DFT results

| Compound | Space group | Case | Theory | Remark | Result |
|---|---|---|---|---|---|
| indium gallium oxide (amorphous, 1 In per 5 Ga) | - | O atom (neighbours Ga at 1.84 Å (which has 4 O), Ga at 1.89 Å (4 O), Ga at 1.95 Å (5 O); 2.71 Å from the defect) at an O vacancy (charge 0; the missing O was bonded to 3 Ga; nearest metals Ga at 1.5 Å, Ga at 1.8 Å, Ga at 2.4 Å, Ga at 2.9 Å and In at 3.6 Å), 1 eV broadening applied, energy calibrant: measured ZnO peak | r2SCAN with half a core hole | such values missed their lab check; a learned potential made the glass | X-ray absorption onset E_onset at the O K edge (0.25 Mb criterion) 533.02 eV; centroid energy of the O K-edge absorption spectrum between 528 and 548 eV 539.12 eV; X-ray energy at which the O K-edge absorption has its only peak 535.4 eV |
| bare nickel (111) substrate | - | band of the Mo-Cl stretch of Cl bonded to Mo (one mode per cell) at the reacting site after the step MoO2Cl2 → MoO2Cl* + Cl*, in-plane cell area of 0.8 nm² | DFT-PBEsol | such values missed their lab check in r2SCAN+rVV10; the product may have lower forms | harmonic normal-mode frequency 415 cm⁻¹ |
| indium gallium oxide (amorphous, 1 In per 1 Ga) | - | O atom (bonded to 2 In and 2 Ga; 3.69 Å from the defect) at an O vacancy holding one H (charge -1; as H on metal; the missing O was bonded to 2 In and 2 Ga; nearest metals Ga at 1.9 Å, In at 2.1 Å, In at 2.2 Å, Ga at 2.3 Å and Ga at 3.6 Å) | HSE06 on r2SCAN geometries | such values missed their lab check; a learned potential made the glass; metals trap two of the electrons, and in HSE06 such forms are almost never as stable as charge +1 | C_Q(¹⁷O) -2.47 MHz |
| heavily doped GaAs (F-43m) with 1.56% substitution of Ga by Tl ([Tl] = 3.4×10²⁰ cm⁻³) | - | periodically doped with neutral impurities, r2SCAN cell parameters from before doping, excluding SOC | LAK on r2SCAN geometries | not checked against measurements | host-band free-carrier count per dopant 0.00 |
| Mo | #229 | Cl randomly substituted for Mo, concentration of 6.0 per 100 host sites | DFT-PBEsol | - | minimum Cl–Cl nearest-neighbor distance 2.68 Å; smallest separation between any chlorine atom and its nearest molybdenum neighbour 2.30 Å; minimum Mo–Mo nearest-neighbor distance 2.54 Å |
| indium zinc oxide (amorphous, 1 In per 5 Zn) | - | O atom (bonded to 4 Zn at 1.90 to 1.97 Å), pristine structure from quench run 5 | HSE06 on r2SCAN geometries | such values missed their lab check; a learned potential made the glass | C_Q(¹⁷O) 1.58 MHz |
| romarchite (SnO) | - | complex of indium on the tin site and a missing oxygen atom, charge -1, atom: O with 3 Sn at 2.17 to 2.19 Å and 1 In at 2.38 Å, 2.4 Å from the defect | PBEsol ΔSCF on r2SCAN geometries | such values missed their lab check | O 1s binding energy shift with respect to the pristine bulk -0.35 eV |
| CH3C(CH)CH* → CH3C(C)CH* + H* on Al/Cu-terminated θ-CuAl2(101) | - | - | rev-vdW-DF2 | this method missed its lab check; the surface itself rearranges | Ea from the adsorbed reactant 1.23 eV |
| O vacancy near the o-Hf0.5Zr0.5O2(100)/a-SiO2 interface | - | z = 5.7 Å into amorphous SiO2, with z = 0 at interface 1 | DFT-r2SCAN | one site in one model; shallow levels aren't counted; includes a wider rearrangement of the stack | q_stable at EF = E_VBM of orthorhombic Hf0.5Zr0.5O2 2 e; q_stable at EF = E_CBM of orthorhombic Hf0.5Zr0.5O2 0.00 e |
| α-cristobalite SiO2(101) with 2.4 OSiMe3 and 2.4 OH per nm² | - | one impact of a neutral 50 eV Ar atom, incident along the normal, on a line that passes 1.79 Å from H 0.4 Å above the top and 1.19 Å from H 0.1 Å below the top, slab at 0 K | r2SCAN molecular dynamics | the slab is thin for this impact; one trajectory, not a mean | final kinetic energy of the remaining atoms after 435 fs 6.35 eV; rise in the system's potential energy when the run ends at 435 fs 15.87 eV; energy extracted by the damping forces emulating the rest of the solid over the whole 435 fs run 28.43 eV |
| fluorinated rutile SnO2(110) surface with F coverage of 9.3 nm⁻² | - | reaction Sn(SCH3)3* + F* + CH3SH(g) → Sn(SCH3)4* + HF(g) at a top Sn atom (originally bonded to 5 O and 1 F), surface area of 1.29 nm² per cell | HSE06-D3(BJ)//r2SCAN+rVV10 | not checked against measurements; a state may be metastable; sensitive to the slab's thickness | reaction energy for uptake of the ligand 0.80 eV |
| reaction H2* → 2 H* on Al-terminated Al3Ta(110) precovered with 6.5 I per nm² | - | in-plane cell area 1.4 nm² | rev-vdW-DF2 | this method missed its lab check on clean surfaces' barriers; the surface itself rearranges; the layer rearranges into a lower form than its reference; the layer has a lower arrangement that the search missed; the layer rearranges into a higher form than its reference, and a lower one may exist; the saddle is mainly another motion than the bond's breaking | ETS − E(separately adsorbed products) 1.07 eV |
| Nb_Co in CoSi2(110) (Co/Si-terminated, site depth 1.9 Å) | - | Nb moves off-site on relaxation | RPBE on rescaled rev-vdW-DF2 geometries | the same calculation in rev-vdW-DF2 missed its lab check on pure metals; reference state: metastable, as the impurity lies lower away from the site | E_seg (vs. equivalent site 3.8 Å deep, negative when this site is preferred) -0.56 eV |
| OH/H-terminated Si(100)-(2×1) (one of each per dimer, all OH on the same side of the dimer row) | - | band of the Hf-Cl stretch of Cl bonded to Hf (3 modes per cell) at the reacting site before the step O-H* + O-HfCl3* → (O)2HfCl2* + HCl (earlier: HfCl4 binds at O-H and loses Cl as HCl), in-plane cell area of 1.2 nm² | DFT-PBEsol | - | mean length of the bonds involved in the stretch 2.345 Å |
| MgO | Fm-3m | Li on Mg's site, charge 0, spin 1/2, about C4v symmetry, nucleus: Li with 6 O at 1.97 to 2.30 Å, part of the defect, 2.3 Å from the atom with the most spin | DD-PBE0 on HSE06 geometries | HSE06, which gave the structure, may spread the hole too far | isotropic hyperfine constant a(⁷Li) -5.94 MHz; ⁷Li dipolar hyperfine coupling T (A∥ = a_iso + 2T) 2.28 MHz; ⁷Li quadrupolar coupling constant CQ -0.06 MHz; integrated spin magnetization in the atom's Voronoi volume 0.000 electrons |
| adsorbate-free Pt(111) surface | - | ordered monolayer of the phosphonic acid C11H23O3P (R-PO(OH)2 → RPO3H* + ½ H2, R = undec-10-enyl), areal density 5 nm⁻², 1-molecule supercell | rev-vdW-DF2 | this kind of calculation missed its lab check; includes a rearrangement of the surface | z_max(molecules) − z_max(uncoated surface), excluding H atoms 15.2 Å |